Calculated properties

Pm-3m LaB6(111) on I4/m Ba2CaWO6(101) by r2SCAN+rVV10 (remark: this method failed a lab check: work of separation) -> work of separation 1.21 J/m²
HfZn5 (F-43m) by DFT-r2SCAN -> formation energy 0.02 eV/atom
hexagonal YSi2(10-10)/Bi2O2Te(112) junction, coincidence cell 3 by r2SCAN+rVV10 -> shortest distance across 2.57 Å, interface dipole 0.715 eV
P63/mmc Tm(0001) on Pm-3m CoAl(110), fit 2 by r2SCAN+rVV10 -> work of separation 3.51 J/m², shortest distance across 2.57 Å, contact potential -1.64 eV